Within ωB97M-V/SMD//B3LYP-D4, the second intermediate in the aqueous oxidation of the Ge-Si bond of GeH(SiH3)(OH)-SiH3 (a cluster model of SiGe) by H2O2 with HCl (3 further explicit waters, etchant at 1 mol/L, its parts already together, multistep oxidation; at this point: with the bond broken and nothing in its place) is found to have an intrinsic atomic orbital charge on the central Ge of 0.02 e and an intrinsic atomic orbital charge on the leaving Si of 1.01 e. the second intermediate in the aqueous cleavage of the Ge-Ge bond of GeH2-Ge on an edge of a ten-atom cage cut from germanium and capped with H, as on a (100) face (a cluster model of germanium) by water (3 further explicit waters, in pure water, direct path with no adduct; at this point: with the bond broken and a new group on the center) was studied in ωB97M-V/SMD//B3LYP-D4, where its intrinsic atomic orbital charge on the central Ge equals 0.67 e, its intrinsic atomic orbital charge on the leaving Ge equals -0.35 e and its Ge-O Wiberg bond order (new bond) equals 0.59. the second transition state in the aqueous cleavage of the Ge-Si bond of GeH(SiH3)2-SiH3 (a cluster model of SiGe) by F⁻ with NH4⁺ (3 further explicit waters, etchant at 1 mol/L, its parts already together, direct path with no adduct; at this point: H transfer) was studied in ωB97M-V/SMD//B3LYP-D4, where its intrinsic atomic orbital charge on the central Ge equals 0.48 e and its intrinsic atomic orbital charge on the leaving Si equals -0.08 e. Within ωB97M-V/SMD//B3LYP-D4, the intermediate in the aqueous cleavage of the Ge-Ge bond of GeH2(GeH3)-GeH3 (a cluster model of germanium) by OH⁻ (4 further explicit waters, etchant at 1 mol/L, direct path with no adduct; at this point: with the bond broken and a new group on the center) is found to have an intrinsic atomic orbital charge on the central Ge of 0.68 e, an intrinsic atomic orbital charge on the leaving Ge of -0.38 e and a Ge-O Wiberg bond order (new bond) of 0.71. Within ωB97M-V/SMD//B3LYP-D4, the third transition state in the aqueous cleavage of the Ge-Si bond of Ge(SiH3)(OH)F-SiH3 (a cluster model of SiGe) by OH⁻ (3 further explicit waters, etchant at 1 mol/L, associative path; at this point: H transfer) is found to have an intrinsic atomic orbital charge on the central Ge of 1.32 e and an intrinsic atomic orbital charge on the leaving Si of -0.04 e.